A Ga atom (bonded to 4 O at 1.84 to 1.93 Å) in low-density non-crystalline InGaZnO<sub>4</sub> (mass density 4.75 g/cm³) (defect-free, quenched sample 2) was studied in LAK on r2SCAN geometries (remark: such values missed their lab check; a learned potential made the glass), where its C_Q(⁷¹Ga) equals 35.2 MHz.
LuAgSn (space group P63mc) (r2SCAN structure) was studied in r2SCAN + Boltzmann transport with a constant mean free path (remark: not checked against measurements), where its transverse orbital magnetoresistance Δρ/ρ at Bλ = 100 T nm (averaged over three axes) equals 0.97 %, its transverse orbital magnetoresistance Δρ/ρ at Bλ = 1000 T nm (averaged over three axes) equals 67 %, its longitudinal orbital MR ratio [ρ(B) − ρ(0)]/ρ(0) at Bℓ = 100 T nm, three-axis mean equals 0.13 % and its longitudinal orbital MR ratio [ρ(B) − ρ(0)]/ρ(0) at Bℓ = 1000 T nm, three-axis mean equals 4.9 %.
Within r2SCAN, ZnO (P63mc) with Br on 6.25% of the O sites (2.6×10²¹ cm⁻³) (periodic array of neutral dopants, at the undoped r2SCAN lattice, no spin-orbit coupling) (remark: not checked against measurements) is found to have a free-electron-to-donor ratio n/N<sub>D</sub> of 1.
AlClF<sub>2</sub> on Al/Ir-terminated IrAl(110) was studied in detailed balance with unit sticking on optB88-vdW//rev-vdW-DF2 (remark: the same calculation in rev-vdW-DF2 missed its lab check on binding energies), where its log10 of the thermal desorption rate constant k<sub>des</sub> in s⁻¹ at 200 °C equals -6.3, its log10 of the thermal desorption rate constant k<sub>des</sub> in s⁻¹ at 300 °C equals -2.2 and its log10 of the thermal desorption rate constant k<sub>des</sub> in s⁻¹ at 400 °C equals 0.7.
The etch step (*O)3SiBr + HCl(g) → (*O)2SiBrCl + *OH (HCl breaking the Si-O back bond) on α-cristobalite SiO<sub>2</sub>(101) surface with 4.9 single silanols/nm² (1.63 nm² cell) was studied in transition-state theory on HSE06-D3(BJ)//r2SCAN+rVV10 (remark: r2SCAN+rVV10 missed its lab check on barriers), where its log10(r/s⁻¹) for barrier crossing per vacant site from the gas at 1 Torr and 25 °C equals -23.0, its log10(r/s⁻¹) for barrier crossing per vacant site from the gas at 1 Torr and 250 °C equals -12.3, its log10(r/s⁻¹) for barrier crossing per vacant site from the gas at 1 Torr and 600 °C equals -6.5, its common logarithm of the rate coefficient in s⁻¹ for crossing the barrier from the adsorbed state at 25 °C equals -18.4, its common logarithm of the rate coefficient in s⁻¹ for crossing the barrier from the adsorbed state at 250 °C equals -5.5 and its common logarithm of the rate coefficient in s⁻¹ for crossing the barrier from the adsorbed state at 600 °C equals 1.4.
Within detailed balance with unit sticking on optB88-vdW//rev-vdW-DF2, H2 adsorbed on Si-terminated TiSi(210) (axes b < c < a) (remark: the same calculation in rev-vdW-DF2 missed its lab check on binding energies) is found to have a log10 of the thermal desorption rate constant k<sub>des</sub> in s⁻¹ at 200 °C of 11.6, a log10 of the thermal desorption rate constant k<sub>des</sub> in s⁻¹ at 300 °C of 12.1 and a log10 of the thermal desorption rate constant k<sub>des</sub> in s⁻¹ at 400 °C of 12.4.
A Ga atom (bonded to 4 O; 3.45 Å from the defect) at an O vacancy holding two H (charge +2; as one H on metal and a hydroxyl; the missing O was bonded to 1 In, 1 Ga and 2 Zn; nearest metals Ga at 1.7 Å, Zn at 2.1 Å, Zn at 2.3 Å, In at 2.8 Å and Ga at 3.5 Å) in amorphous In-Ga-Zn-O (In:Ga:Zn = 1:3:2) was studied in HSE06 on r2SCAN geometries (remark: such values missed their lab check; a learned potential made the glass), where its C_Q(⁷¹Ga) equals 19.1 MHz.
Within rev-vdW-DF2, SiH<sub>2</sub>Cl on Si-terminated NiSi<sub>2</sub>(111) is found to have a net atoms-in-molecules (AIM) charge of the adsorbate of -0.02 e, a ΔΦ<sub>ads</sub> at an area of 1.15 nm² per adsorbate of 0.14 eV and a maximum harmonic vibrational wavenumber of the adsorbate of 2148 1/cm.
Within r2SCAN+rVV10, the reaction MeSO3H → CH3O3S* + H* (by C-H scission; MeSO3H = methanesulfonic acid) on clean (110) facet of W (1.13 nm² cell) (remark: this method missed its lab check on barriers; a lower path may exist; a lower, reacted state exists) is found to have an activation energy from the adsorbed state of 0.57 eV.
one He atom on free-standing graphene with a Stone-Wales defect was studied in HSE06-D3(BJ) on r2SCAN+rVV10 geometries (remark: r2SCAN+rVV10 missed its lab check on the few such cases measured; partly strain, at r2SCAN+rVV10's lattice constant), where its permeation transition-state energy relative to the gas phase equals 5.47 eV and its E<sub>a</sub> for membrane permeation (from the physisorbed state) equals 5.49 eV.
Within r2SCAN, the (11-25) twin grain boundary in WC-structure TaN is found to have a largest interstitial void radius, measured to the nearest nucleus of 2.11 Å.
Within r2SCAN+rVV10, a (111)-stacked superlattice of perovskite-structured SrTiO<sub>3</sub> and CaZrO<sub>3</sub> (2 and 2 cation planes in turn, stress-free, space group R3) (remark: not checked against measurements) is found to have an average length of the bonds to zirconium of 2.081 Å, a shortest Zr bond length of 2.028 Å, an effective coordination number (ECN) of zirconium of 5.9, a max. Zr displacement from ideal site of 0.13 Å and a max. O displacement from ideal site of 0.55 Å.